Relaxed structures from a DFT study of P substituting for Al at the Σ5 (210)[001] symmetric tilt grain boundary in CsCl-type RuAl

They can include metastable forms and reference structures, such as a clean host or a free molecule. Learned potentials proposed many of the starting structures, and made any amorphous part.

A periodic cell (Al101PRu102), relaxed in r2SCAN with the first 36 atoms held:
204
Lattice="8.9491 0 0 0 13.3405 0 0 0 23.1187" pbc="T T T"
Al 1.492 8.792 0.239
Al 4.475 8.792 0.239
Al 7.458 8.792 0.239
Ru 0 10.866 0.193
Ru 2.983 10.866 0.193
Ru 5.966 10.866 0.193
Al 1.492 2.019 0.323
Al 4.475 2.019 0.323
Al 7.458 2.019 0.323
Ru 0 4.009 0.529
Ru 2.983 4.009 0.529
Ru 5.966 4.009 0.529
Al 1.492 5.805 1.626
Al 4.475 5.805 1.626
Al 7.458 5.805 1.626
Al 1.492 12.457 1.63
Al 4.475 12.457 1.63
Al 7.458 12.457 1.63
Ru 0 7.885 1.984
Ru 2.983 7.885 1.984
Ru 5.966 7.885 1.984
Al 1.492 3.628 21.249
Al 4.475 3.628 21.249
Al 7.458 3.628 21.249
Ru 0 8.159 21.508
Ru 2.983 8.159 21.508
Ru 5.966 8.159 21.508
Ru 0 1.497 21.608
Ru 2.983 1.497 21.608
Ru 5.966 1.497 21.608
Al 1.492 12.789 22.153
Al 4.475 12.789 22.153
Al 7.458 12.789 22.153
Ru 1.492 6.187 22.344
Ru 4.475 6.187 22.344
Ru 7.458 6.187 22.344
Ru 0 1.166 2.054
Ru 2.984 1.166 2.054
Ru 5.966 1.167 2.055
Al 1.492 3.218 2.715
Al 4.475 3.218 2.716
Al 7.458 3.218 2.716
Al 1.492 9.86 2.741
Al 4.475 9.859 2.742
Al 7.458 9.859 2.742
Ru 0.001 5.166 3.465
Ru 2.983 5.166 3.465
Ru 5.966 5.167 3.466
Ru 0 11.796 3.465
Ru 2.983 11.796 3.465
Ru 5.966 11.796 3.466
Al 1.492 0.49 4.096
Al 4.473 0.487 4.103
Al 7.459 0.487 4.103
Al 1.492 7.202 4.06
Al 4.474 7.203 4.06
Al 7.459 7.203 4.059
Ru 0 2.487 4.708
Ru 2.983 2.486 4.708
Ru 5.966 2.486 4.709
Ru 0.001 9.17 4.73
Ru 2.983 9.17 4.731
Ru 5.966 9.169 4.728
Al 4.476 4.458 5.45
Al 7.457 4.458 5.45
Al 1.492 4.457 5.45
Al 1.492 11.109 5.529
Al 4.475 11.11 5.527
Al 7.458 11.11 5.527
Ru 0 6.505 6.052
Ru 2.982 6.505 6.052
Ru 5.966 6.508 6.053
Ru 0.009 13.128 6.089
Ru 2.974 13.128 6.09
Ru 5.966 13.129 6.088
Al 1.492 1.818 6.704
Al 4.473 1.813 6.704
Al 7.459 1.813 6.704
Al 1.491 8.496 6.711
Al 4.471 8.495 6.71
Al 7.461 8.495 6.71
Ru 2.986 3.792 7.437
Ru 5.966 3.792 7.438
Ru 8.945 3.792 7.436
Ru 0.001 10.408 7.568
Ru 2.982 10.408 7.568
Ru 5.966 10.392 7.56
Al 1.491 5.813 7.963
Al 4.478 5.822 7.964
Al 7.455 5.822 7.965
Al 4.444 12.475 8.043
Al 7.489 12.475 8.043
Al 1.492 12.461 8.088
Ru 5.966 1.15 8.728
Ru 0.002 1.154 8.732
Ru 2.982 1.154 8.732
Ru 0.001 7.773 8.809
Ru 2.981 7.772 8.809
Ru 5.966 7.798 8.816
Al 1.492 3.085 9.446
Al 4.48 3.074 9.456
Al 7.453 3.074 9.456
Al 1.492 9.695 9.643
Al 4.442 9.709 9.692
Al 7.49 9.709 9.692
Ru 2.986 5.169 9.945
Ru 5.966 5.184 9.943
Ru 8.947 5.17 9.945
Ru 5.966 11.829 9.991
Ru 0.046 11.831 10.198
Ru 2.937 11.831 10.198
Al 4.472 0.543 10.593
Al 7.46 0.543 10.594
Al 1.492 0.596 10.602
Ru 1.491 7.122 10.791
Ru 4.459 7.138 10.793
Ru 7.472 7.138 10.793
Ru 2.987 2.48 11.746
Ru 5.965 2.462 11.747
Ru 8.945 2.48 11.746
Al 1.492 4.54 11.796
Al 4.482 4.547 11.797
Al 7.45 4.547 11.797
P 1.491 11.236 11.899
Al 4.585 11.328 11.886
Al 7.346 11.328 11.886
Ru 5.966 9.299 12.083
Ru 0.024 9.435 12.098
Ru 2.958 9.435 12.098
Al 1.491 0.932 13.187
Al 4.473 0.878 13.185
Al 7.458 0.878 13.185
Al 4.453 7.542 13.185
Al 7.479 7.542 13.185
Al 1.492 7.561 13.172
Ru 0.002 5.461 13.534
Ru 2.982 5.461 13.534
Ru 5.966 5.465 13.542
Ru 0.042 12.15 13.474
Ru 2.94 12.15 13.474
Ru 5.966 12.175 13.671
Al 1.492 3.489 14.304
Al 4.477 3.482 14.295
Al 7.455 3.481 14.296
Al 1.491 10.124 14.317
Al 4.459 10.126 14.281
Al 7.473 10.126 14.281
Ru 2.983 1.534 15.014
Ru 5.965 1.536 15.018
Ru 8.947 1.534 15.014
Ru 0.004 8.176 15.023
Ru 2.979 8.176 15.023
Ru 5.966 8.18 15.015
Al 1.492 6.137 15.613
Al 4.475 6.142 15.615
Al 7.458 6.142 15.615
Al 1.491 12.838 15.62
Al 4.457 12.848 15.658
Al 7.475 12.848 15.658
Ru 2.986 4.17 16.279
Ru 5.966 4.173 16.279
Ru 8.947 4.17 16.279
Ru 0 10.863 16.258
Ru 2.983 10.863 16.258
Ru 5.966 10.851 16.268
Al 1.492 8.885 17.011
Al 4.475 8.882 17.006
Al 7.458 8.882 17.006
Al 1.492 2.233 17.077
Al 4.475 2.23 17.079
Al 7.457 2.23 17.078
Ru 0.006 0.208 17.631
Ru 2.977 0.207 17.631
Ru 5.966 0.207 17.635
Ru 0.001 6.835 17.61
Ru 2.983 6.835 17.609
Ru 5.966 6.837 17.609
Al 1.492 4.846 18.258
Al 4.476 4.847 18.259
Al 7.458 4.847 18.259
Al 1.492 11.524 18.258
Al 4.475 11.524 18.26
Al 7.458 11.524 18.26
Ru 0 9.546 18.995
Ru 2.984 9.546 18.995
Ru 5.966 9.545 18.999
Ru 0.001 2.943 19.111
Ru 2.983 2.943 19.111
Ru 5.967 2.942 19.111
Al 1.492 7.521 19.524
Al 4.474 7.52 19.524
Al 7.458 7.52 19.524
Al 1.492 0.86 19.596
Al 4.473 0.859 19.593
Al 7.46 0.859 19.593
Ru 0.001 12.175 20.285
Ru 2.983 12.174 20.285
Ru 5.966 12.175 20.284
Ru 0.001 5.553 20.363
Ru 2.983 5.553 20.363
Ru 5.966 5.554 20.362
Al 1.492 10.256 21.018
Al 4.474 10.257 21.02
Al 7.458 10.257 21.02

A periodic cell (Al101PRu102), relaxed in r2SCAN with the first 36 atoms held:
204
Lattice="8.9491 0 0 0 13.3405 0 0 0 23.1187" pbc="T T T"
Al 1.492 8.792 0.239
Al 4.475 8.792 0.239
Al 7.458 8.792 0.239
Ru 0 10.866 0.193
Ru 2.983 10.866 0.193
Ru 5.966 10.866 0.193
Al 1.492 2.019 0.323
Al 4.475 2.019 0.323
Al 7.458 2.019 0.323
Ru 0 4.009 0.529
Ru 2.983 4.009 0.529
Ru 5.966 4.009 0.529
Al 1.492 5.805 1.626
Al 4.475 5.805 1.626
Al 7.458 5.805 1.626
Al 1.492 12.457 1.63
Al 4.475 12.457 1.63
Al 7.458 12.457 1.63
Ru 0 7.885 1.984
Ru 2.983 7.885 1.984
Ru 5.966 7.885 1.984
Al 1.492 3.628 21.249
Al 4.475 3.628 21.249
Al 7.458 3.628 21.249
Ru 0 8.159 21.508
Ru 2.983 8.159 21.508
Ru 5.966 8.159 21.508
Ru 0 1.497 21.608
Ru 2.983 1.497 21.608
Ru 5.966 1.497 21.608
Al 1.492 12.789 22.153
Al 4.475 12.789 22.153
Al 7.458 12.789 22.153
Ru 1.492 6.187 22.344
Ru 4.475 6.187 22.344
Ru 7.458 6.187 22.344
Ru 0 1.165 2.052
Ru 2.983 1.165 2.052
Ru 5.966 1.165 2.052
Al 1.492 3.217 2.715
Al 4.475 3.216 2.715
Al 7.458 3.217 2.715
Al 1.492 9.852 2.749
Al 4.476 9.85 2.754
Al 7.457 9.85 2.754
Ru 0 5.165 3.469
Ru 2.984 5.164 3.469
Ru 5.966 5.164 3.468
Ru 0 11.787 3.464
Ru 2.983 11.787 3.464
Ru 5.966 11.788 3.465
Al 1.492 0.486 4.094
Al 4.475 0.485 4.094
Al 7.458 0.485 4.094
Al 1.492 7.195 4.063
Al 4.476 7.195 4.067
Al 7.457 7.195 4.067
Ru -0.001 2.482 4.707
Ru 2.984 2.482 4.707
Ru 5.966 2.482 4.706
Ru 0.003 9.155 4.742
Ru 2.981 9.155 4.742
Ru 5.966 9.155 4.746
Al 1.491 4.452 5.452
Al 4.475 4.454 5.452
Al 7.457 4.454 5.452
Al 1.492 11.095 5.527
Al 4.475 11.093 5.527
Al 7.458 11.093 5.527
Ru 0.004 6.496 6.064
Ru 2.978 6.496 6.064
Ru 5.966 6.499 6.069
Ru -0.001 13.12 6.074
Ru 2.985 13.12 6.074
Ru 5.966 13.119 6.075
Al 1.492 1.804 6.697
Al 4.475 1.806 6.698
Al 7.458 1.806 6.698
Al 1.491 8.476 6.749
Al 4.456 8.473 6.739
Al 7.475 8.473 6.739
Ru 0.001 3.783 7.436
Ru 2.982 3.783 7.435
Ru 5.966 3.785 7.439
Ru -0.001 10.387 7.56
Ru 2.984 10.387 7.559
Ru 5.966 10.371 7.564
Al 1.491 5.816 7.987
Al 4.463 5.814 7.979
Al 7.469 5.814 7.98
Al 1.492 12.461 8.031
Al 4.477 12.463 8.035
Al 7.455 12.463 8.035
Ru 2.984 1.138 8.717
Ru 5.966 1.146 8.719
Ru 8.948 1.138 8.717
Ru 5.965 7.769 8.829
Ru 0.015 7.758 8.894
Ru 2.967 7.758 8.893
Al 1.492 3.05 9.439
Al 4.465 3.053 9.454
Al 7.468 3.053 9.454
Al 1.492 9.683 9.697
Al 4.474 9.685 9.71
Al 7.458 9.685 9.709
Ru 5.966 5.132 9.94
Ru 0.003 5.147 9.957
Ru 2.981 5.147 9.956
Ru 0.002 11.817 10.046
Ru 2.981 11.817 10.046
Ru 5.966 11.819 10.047
Al 1.492 0.521 10.587
Al 4.479 0.523 10.589
Al 7.454 0.523 10.589
Ru 4.51 7.078 10.813
Ru 7.419 7.078 10.813
Ru 1.493 7.06 10.992
Ru 2.986 2.418 11.717
Ru 8.945 2.418 11.717
Ru 5.965 2.461 11.734
Al 1.492 4.454 11.781
Al 4.462 4.513 11.802
Al 7.47 4.514 11.803
Al 1.491 11.323 11.886
Al 4.465 11.331 11.886
Al 7.467 11.331 11.886
Ru 0.028 9.314 12.112
Ru 2.954 9.315 12.113
Ru 5.966 9.375 12.083
Al 1.491 0.893 13.188
Al 4.484 0.894 13.191
Al 7.447 0.894 13.191
P 1.492 7.632 13.196
Al 4.544 7.562 13.168
Al 7.388 7.562 13.168
Ru 5.966 5.451 13.529
Ru 0.044 5.559 13.481
Ru 2.939 5.559 13.481
Ru 2.983 12.189 13.61
Ru 5.966 12.181 13.609
Ru 8.948 12.189 13.61
Al 1.492 3.513 14.304
Al 4.457 3.503 14.303
Al 7.475 3.503 14.303
Al 4.474 10.135 14.279
Al 7.458 10.135 14.279
Al 1.491 10.198 14.306
Ru 0.048 8.164 14.918
Ru 2.935 8.164 14.918
Ru 0.001 1.555 15.018
Ru 2.981 1.555 15.018
Ru 5.965 1.562 15.026
Ru 5.966 8.187 15.036
Al 1.492 6.134 15.642
Al 4.464 6.156 15.599
Al 7.469 6.156 15.599
Al 1.491 12.857 15.66
Al 4.477 12.859 15.656
Al 7.455 12.859 15.656
Ru -0.001 4.191 16.269
Ru 2.984 4.191 16.269
Ru 5.966 4.19 16.274
Ru 2.988 10.854 16.268
Ru 5.966 10.858 16.267
Ru 8.944 10.854 16.268
Al 1.492 8.885 16.983
Al 4.465 8.891 17.005
Al 7.467 8.891 17.005
Al 1.492 2.242 17.075
Al 4.475 2.243 17.079
Al 7.457 2.243 17.079
Ru 2.983 0.216 17.637
Ru 5.966 0.218 17.638
Ru 8.948 0.216 17.637
Ru 5.966 6.846 17.6
Ru 2.986 6.856 17.594
Ru 8.947 6.856 17.594
Al 1.492 4.861 18.256
Al 4.475 4.859 18.255
Al 7.459 4.859 18.255
Al 1.492 11.529 18.256
Al 4.476 11.53 18.26
Al 7.457 11.53 18.26
Ru 0.004 9.549 18.993
Ru 2.98 9.549 18.993
Ru 5.967 9.55 18.996
Ru 0.001 2.952 19.104
Ru 2.983 2.952 19.104
Ru 5.966 2.952 19.11
Al 1.492 7.524 19.519
Al 4.476 7.525 19.521
Al 7.457 7.525 19.521
Al 1.491 0.868 19.595
Al 4.474 0.869 19.596
Al 7.458 0.869 19.596
Ru 0.001 12.178 20.284
Ru 2.983 12.178 20.284
Ru 5.966 12.178 20.283
Ru 0 5.559 20.358
Ru 2.984 5.559 20.358
Ru 5.966 5.557 20.361
Al 1.492 10.258 21.021
Al 4.473 10.257 21.018
Al 7.459 10.257 21.018

A periodic cell (Al101PRu102), relaxed in r2SCAN with the first 36 atoms held:
204
Lattice="8.9491 0 0 0 13.3405 0 0 0 23.1187" pbc="T T T"
Al 1.492 8.792 0.239
Al 4.475 8.792 0.239
Al 7.458 8.792 0.239
Ru 0 10.866 0.193
Ru 2.983 10.866 0.193
Ru 5.966 10.866 0.193
Al 1.492 2.019 0.323
Al 4.475 2.019 0.323
Al 7.458 2.019 0.323
Ru 0 4.009 0.529
Ru 2.983 4.009 0.529
Ru 5.966 4.009 0.529
Al 1.492 5.805 1.626
Al 4.475 5.805 1.626
Al 7.458 5.805 1.626
Al 1.492 12.457 1.63
Al 4.475 12.457 1.63
Al 7.458 12.457 1.63
Ru 0 7.885 1.984
Ru 2.983 7.885 1.984
Ru 5.966 7.885 1.984
Al 1.492 3.628 21.249
Al 4.475 3.628 21.249
Al 7.458 3.628 21.249
Ru 0 8.159 21.508
Ru 2.983 8.159 21.508
Ru 5.966 8.159 21.508
Ru 0 1.497 21.608
Ru 2.983 1.497 21.608
Ru 5.966 1.497 21.608
Al 1.492 12.789 22.153
Al 4.475 12.789 22.153
Al 7.458 12.789 22.153
Ru 1.492 6.187 22.344
Ru 4.475 6.187 22.344
Ru 7.458 6.187 22.344
Ru 0 1.169 2.055
Ru 2.983 1.169 2.055
Ru 5.966 1.168 2.054
Al 1.492 3.219 2.718
Al 4.473 3.22 2.717
Al 7.459 3.22 2.717
Al 1.492 9.861 2.737
Al 4.475 9.86 2.739
Al 7.458 9.86 2.739
Ru 0.001 5.17 3.467
Ru 2.983 5.17 3.467
Ru 5.966 5.169 3.466
Ru 0.001 11.798 3.464
Ru 2.983 11.798 3.464
Ru 5.966 11.798 3.464
Al 1.492 0.495 4.099
Al 4.473 0.494 4.098
Al 7.459 0.494 4.098
Al 1.492 7.201 4.061
Al 4.474 7.199 4.067
Al 7.458 7.199 4.067
Ru -0.001 2.493 4.714
Ru 2.984 2.493 4.714
Ru 5.966 2.491 4.709
Ru 0.002 9.169 4.724
Ru 2.982 9.169 4.724
Ru 5.966 9.169 4.725
Al 4.474 4.465 5.45
Al 7.458 4.465 5.449
Al 1.492 4.459 5.456
Al 1.492 11.112 5.523
Al 4.473 11.11 5.522
Al 7.46 11.11 5.522
Ru 0.009 6.503 6.064
Ru 2.974 6.503 6.064
Ru 5.966 6.505 6.065
Ru 0.001 13.134 6.082
Ru 2.983 13.134 6.083
Ru 5.967 13.132 6.078
Al 1.492 1.823 6.7
Al 4.478 1.819 6.702
Al 7.455 1.819 6.702
Al 1.492 8.494 6.71
Al 4.468 8.492 6.7
Al 7.464 8.492 6.7
Ru 2.988 3.803 7.449
Ru 5.966 3.801 7.438
Ru 8.944 3.803 7.449
Ru 0 10.396 7.553
Ru 2.983 10.396 7.553
Ru 5.966 10.392 7.551
Al 1.492 5.803 8.011
Al 4.45 5.818 7.977
Al 7.482 5.818 7.977
Al 1.492 12.477 8.042
Al 4.473 12.479 8.037
Al 7.459 12.479 8.037
Ru 0.002 1.166 8.729
Ru 2.982 1.166 8.729
Ru 5.966 1.166 8.729
Ru 0.002 7.77 8.809
Ru 2.981 7.77 8.81
Ru 5.966 7.786 8.791
Al 1.492 3.081 9.402
Al 4.469 3.085 9.448
Al 7.463 3.085 9.448
Al 1.492 9.707 9.683
Al 4.468 9.71 9.676
Al 7.465 9.71 9.676
Ru 5.967 5.184 9.915
Ru 5.966 11.831 10.039
Ru 0.047 5.146 10.082
Ru 2.938 5.146 10.082
Ru 0.002 11.839 10.055
Ru 2.982 11.839 10.055
Al 4.468 0.533 10.585
Al 7.465 0.533 10.585
Al 1.492 0.556 10.594
Ru 1.491 7.206 10.803
Ru 4.496 7.162 10.783
Ru 7.435 7.162 10.782
Ru 5.966 2.391 11.717
Ru 0.024 2.579 11.782
Ru 2.958 2.579 11.782
P 1.492 4.452 11.792
Al 4.588 4.534 11.8
Al 7.345 4.534 11.8
Al 1.492 11.322 11.885
Al 4.482 11.321 11.882
Al 7.45 11.321 11.882
Ru 2.99 9.336 12.089
Ru 5.966 9.314 12.071
Ru 8.942 9.336 12.089
Al 1.491 0.875 13.191
Al 4.463 0.875 13.189
Al 7.468 0.874 13.189
Al 4.465 7.527 13.182
Al 7.467 7.527 13.181
Al 1.492 7.569 13.192
Ru 0.047 5.397 13.395
Ru 2.936 5.397 13.395
Ru 5.966 5.471 13.585
Ru 2.984 12.166 13.608
Ru 5.966 12.172 13.614
Ru 8.948 12.166 13.608
Al 1.492 3.464 14.329
Al 4.464 3.481 14.31
Al 7.469 3.481 14.31
Al 1.492 10.121 14.278
Al 4.475 10.117 14.274
Al 7.457 10.117 14.274
Ru -0.001 1.538 15.017
Ru 2.982 1.538 15.017
Ru 5.966 1.542 15.015
Ru -0.001 8.156 15.018
Ru 2.984 8.156 15.017
Ru 5.966 8.169 15.018
Al 1.492 6.127 15.587
Al 4.466 6.139 15.623
Al 7.467 6.139 15.623
Al 1.491 12.838 15.655
Al 4.473 12.841 15.655
Al 7.459 12.841 15.655
Ru 0.003 4.179 16.27
Ru 2.981 4.179 16.27
Ru 5.966 4.174 16.278
Ru 2.984 10.841 16.265
Ru 5.966 10.846 16.265
Ru 8.948 10.841 16.266
Al 1.492 8.876 17.008
Al 4.475 8.876 17.009
Al 7.457 8.876 17.009
Al 1.492 2.228 17.078
Al 4.475 2.231 17.077
Al 7.458 2.231 17.077
Ru 0 0.205 17.635
Ru 2.983 0.205 17.635
Ru 5.966 0.206 17.635
Ru 0.005 6.83 17.606
Ru 2.979 6.829 17.606
Ru 5.966 6.833 17.612
Al 1.492 4.844 18.262
Al 4.476 4.844 18.261
Al 7.458 4.844 18.261
Al 1.492 11.52 18.257
Al 4.475 11.52 18.257
Al 7.458 11.52 18.257
Ru 0.001 9.543 18.998
Ru 2.983 9.543 18.998
Ru 5.966 9.543 18.998
Ru 0 2.941 19.106
Ru 2.984 2.941 19.105
Ru 5.966 2.939 19.111
Al 1.492 7.517 19.525
Al 4.472 7.517 19.524
Al 7.46 7.517 19.524
Al 1.492 0.859 19.595
Al 4.473 0.859 19.595
Al 7.459 0.859 19.595
Ru 0 12.173 20.284
Ru 2.983 12.173 20.284
Ru 5.967 12.173 20.283
Ru 0 5.552 20.364
Ru 2.983 5.552 20.364
Ru 5.966 5.553 20.363
Al 1.492 10.256 21.021
Al 4.475 10.256 21.02
Al 7.458 10.256 21.02

A periodic cell (Al101PRu102), relaxed in r2SCAN with the first 36 atoms held:
204
Lattice="8.9491 0 0 0 13.3405 0 0 0 23.1187" pbc="T T T"
Al 1.492 8.792 0.239
Al 4.475 8.792 0.239
Al 7.458 8.792 0.239
Ru 0 10.866 0.193
Ru 2.983 10.866 0.193
Ru 5.966 10.866 0.193
Al 1.492 2.019 0.323
Al 4.475 2.019 0.323
Al 7.458 2.019 0.323
Ru 0 4.009 0.529
Ru 2.983 4.009 0.529
Ru 5.966 4.009 0.529
Al 1.492 5.805 1.626
Al 4.475 5.805 1.626
Al 7.458 5.805 1.626
Al 1.492 12.457 1.63
Al 4.475 12.457 1.63
Al 7.458 12.457 1.63
Ru 0 7.885 1.984
Ru 2.983 7.885 1.984
Ru 5.966 7.885 1.984
Al 1.492 3.628 21.249
Al 4.475 3.628 21.249
Al 7.458 3.628 21.249
Ru 0 8.159 21.508
Ru 2.983 8.159 21.508
Ru 5.966 8.159 21.508
Ru 0 1.497 21.608
Ru 2.983 1.497 21.608
Ru 5.966 1.497 21.608
Al 1.492 12.789 22.153
Al 4.475 12.789 22.153
Al 7.458 12.789 22.153
Ru 1.492 6.187 22.344
Ru 4.475 6.187 22.344
Ru 7.458 6.187 22.344
Ru 0 1.165 2.053
Ru 2.983 1.165 2.053
Ru 5.966 1.164 2.053
Al 1.492 3.213 2.717
Al 4.475 3.213 2.718
Al 7.457 3.213 2.718
Al 1.492 9.855 2.744
Al 4.474 9.855 2.743
Al 7.458 9.855 2.743
Ru 0 5.16 3.465
Ru 2.983 5.16 3.465
Ru 5.966 5.16 3.466
Ru 0.001 11.791 3.464
Ru 2.983 11.791 3.464
Ru 5.966 11.79 3.462
Al 1.492 0.485 4.096
Al 4.475 0.485 4.096
Al 7.458 0.485 4.096
Al 1.492 7.192 4.063
Al 4.475 7.192 4.062
Al 7.458 7.192 4.062
Ru 0 2.478 4.711
Ru 2.983 2.478 4.711
Ru 5.966 2.479 4.713
Ru 0 9.158 4.729
Ru 2.984 9.158 4.729
Ru 5.966 9.158 4.728
Al 1.492 4.447 5.452
Al 4.473 4.447 5.451
Al 7.459 4.447 5.451
Al 1.492 11.095 5.524
Al 4.476 11.096 5.522
Al 7.457 11.096 5.522
Ru 2.984 6.49 6.059
Ru 5.966 6.489 6.058
Ru 8.948 6.49 6.059
Ru 0.001 13.119 6.08
Ru 2.982 13.119 6.08
Ru 5.966 13.119 6.077
Al 1.492 1.8 6.708
Al 4.471 1.798 6.71
Al 7.461 1.798 6.71
Al 1.491 8.476 6.711
Al 4.477 8.475 6.711
Al 7.455 8.474 6.711
Ru 0 3.774 7.442
Ru 2.982 3.774 7.442
Ru 5.966 3.777 7.437
Ru 2.986 10.376 7.552
Ru 5.966 10.379 7.555
Ru 8.946 10.376 7.552
Al 1.491 5.797 7.971
Al 4.476 5.796 7.976
Al 7.456 5.796 7.976
Al 1.492 12.455 8.037
Al 4.474 12.466 8.034
Al 7.458 12.466 8.034
Ru 0.012 1.138 8.748
Ru 2.971 1.138 8.748
Ru 5.966 1.142 8.733
Ru 2.985 7.754 8.816
Ru 5.966 7.758 8.821
Ru 8.947 7.754 8.816
Al 4.475 3.058 9.448
Al 7.457 3.058 9.448
Al 1.492 3.052 9.459
Al 1.492 9.679 9.664
Al 4.477 9.678 9.694
Al 7.455 9.679 9.694
Ru 0.007 5.146 9.96
Ru 2.977 5.146 9.96
Ru 5.967 5.151 9.966
Ru 2.988 11.811 10.044
Ru 5.966 11.81 10.038
Ru 8.944 11.811 10.044
Al 1.492 0.478 10.649
Al 4.474 0.513 10.594
Al 7.458 0.513 10.594
Ru 1.491 7.121 10.802
Ru 4.469 7.116 10.803
Ru 7.462 7.115 10.803
Ru 5.965 2.463 11.691
Ru 0.033 2.364 11.835
Ru 2.949 2.363 11.835
Al 1.492 4.503 11.814
Al 4.453 4.504 11.808
Al 7.479 4.503 11.808
Al 1.491 11.26 11.844
Al 4.479 11.317 11.882
Al 7.452 11.317 11.881
Ru 2.988 9.329 12.095
Ru 5.965 9.338 12.1
Ru 8.943 9.329 12.095
P 1.491 0.927 13.239
Al 4.575 0.894 13.179
Al 7.355 0.894 13.178
Al 1.491 7.548 13.191
Al 4.482 7.543 13.193
Al 7.449 7.543 13.193
Ru 0.001 5.471 13.541
Ru 2.983 5.471 13.541
Ru 5.966 5.451 13.527
Ru 0.041 12.301 13.522
Ru 2.941 12.3 13.523
Ru 5.966 12.155 13.624
Al 4.47 3.5 14.332
Al 7.462 3.5 14.332
Al 4.458 10.134 14.273
Al 7.474 10.134 14.273
Al 1.491 10.162 14.267
Al 1.491 3.552 14.356
Ru 0.034 1.541 14.915
Ru 2.947 1.541 14.914
Ru 0.002 8.191 15.023
Ru 2.981 8.191 15.023
Ru 5.966 8.189 15.03
Ru 5.965 1.555 15.056
Al 4.477 6.149 15.617
Al 7.455 6.149 15.617
Al 1.491 6.154 15.625
Al 4.458 12.858 15.643
Al 7.473 12.859 15.643
Al 1.491 12.84 15.682
Ru 2.984 10.872 16.246
Ru 8.948 10.872 16.246
Ru 2.987 4.178 16.297
Ru 5.966 4.18 16.294
Ru 8.945 4.179 16.297
Ru 5.966 10.864 16.262
Al 1.491 8.895 17.005
Al 4.474 8.893 17.009
Al 7.458 8.893 17.009
Al 1.491 2.231 17.053
Al 4.465 2.24 17.09
Al 7.467 2.24 17.09
Ru 2.984 0.222 17.623
Ru 5.966 0.214 17.629
Ru 8.948 0.222 17.623
Ru 2.984 6.845 17.61
Ru 5.966 6.845 17.612
Ru 8.948 6.844 17.611
Al 1.492 4.856 18.268
Al 4.476 4.856 18.271
Al 7.457 4.855 18.271
Al 1.491 11.533 18.253
Al 4.474 11.532 18.254
Al 7.458 11.532 18.254
Ru 0.001 9.554 18.992
Ru 2.982 9.554 18.992
Ru 5.966 9.553 18.999
Ru 0.005 2.946 19.109
Ru 2.979 2.946 19.109
Ru 5.966 2.946 19.116
Al 1.492 7.527 19.523
Al 4.473 7.527 19.524
Al 7.459 7.527 19.524
Al 1.492 0.864 19.591
Al 4.475 0.863 19.594
Al 7.457 0.863 19.594
Ru 0.001 12.18 20.281
Ru 2.983 12.179 20.281
Ru 5.966 12.177 20.283
Ru 0 5.557 20.365
Ru 2.983 5.557 20.364
Ru 5.966 5.558 20.364
Al 1.492 10.258 21.017
Al 4.473 10.259 21.019
Al 7.46 10.259 21.019
